At the r2SCAN level, a (311)-oriented surface of Be4ReV in F-43m shows a specific surface energy of 3.58 J m⁻². At the r2SCAN level, a (102)-oriented surface of Mo5B3 in I4/mcm shows a specific surface energy of 3.09 J m⁻². At the r²SCAN+rVV10 level, the (40-1) surface of As2Se2S in C2/m shows a specific surface energy of 0.27 J m⁻². At the r2SCAN level, the (101) surface of LiAgGa2Te4 in I-4 shows a specific surface energy of 0.33 J m⁻². According to r2SCAN, the (023) surface of Zr4GaN2 in Cmcm has a specific surface energy of 1.92 J m⁻². At the r2SCAN level, the (20-21) surface of Zr2GaN in P63/mmc shows a specific surface energy of 1.71 J m⁻². At the r2SCAN level, a (001)-oriented surface of SnNd2Te in I41/amd shows a specific surface energy of 0.57 J m⁻². At the r2SCAN level, a (110)-oriented surface of Ta4TiSr3O15 in Pc shows a specific surface energy of 1.21 J m⁻². At the r²SCAN+rVV10 level, a (310)-oriented surface of Y5SiTe4 in I4/m shows a specific surface energy of 0.69 J m⁻². At the r2SCAN level, a (101)-oriented surface of YbBr2 in Pnnm shows a specific surface energy of 0.32 J m⁻². At the r2SCAN level, the (010) surface of Ce2Co3Ga5 in Ibam shows a specific surface energy of 1.29 J m⁻². At the r2SCAN level, a (100)-oriented surface of AgCu4Zr in F-43m shows a specific surface energy of 1.76 J m⁻². At the r²SCAN+rVV10 level, a (110)-oriented surface of chalcopyrite InAgTe2 shows a specific surface energy of 0.39 J m⁻². According to r2SCAN, a (10-11)-oriented surface of Zn4MgSe5 in P3m1 has a specific surface energy of 0.49 J m⁻². At the r2SCAN level, a (112)-oriented surface of TiNiSi-type AlPdY shows a specific surface energy of 1.39 J m⁻². At the r2SCAN level, a (121)-oriented surface of MnCrAs2 in Pmn21 shows a specific surface energy of 0.98 J m⁻². According to r2SCAN, a (001)-oriented surface of Al8SiO14 in Pmc21 (remark: may be polar) has a specific surface energy of 1.50 J m⁻². At the r²SCAN+rVV10 level, a (31-1)-oriented surface of π-ErBO3 shows a specific surface energy of 1.18 J m⁻². According to r2SCAN, the (110) surface of Ga3AlP4 in P-43m has a specific surface energy of 0.95 J m⁻². At the r2SCAN level, a (10-11)-oriented surface of ZnGeS3O12 in R3c (remark: may be polar) shows a specific surface energy of 0.60 J m⁻². According to r²SCAN+rVV10, a (101)-oriented surface of Pt2GdSi2 in P4/nmm has a specific surface energy of 1.74 J m⁻². At the r²SCAN+rVV10 level, a (111)-oriented surface of In4BaSe7 in Pmn21 (remark: perhaps lowered by a distortion) shows a specific surface energy of 0.55 J m⁻². At the r2SCAN level, a (100)-oriented surface of Y2CaO4 in Fd-3m shows a specific surface energy of 1.08 J m⁻². At the r2SCAN level, the (100) surface of In2Te2S in Imm2 shows a specific surface energy of 0.33 J m⁻².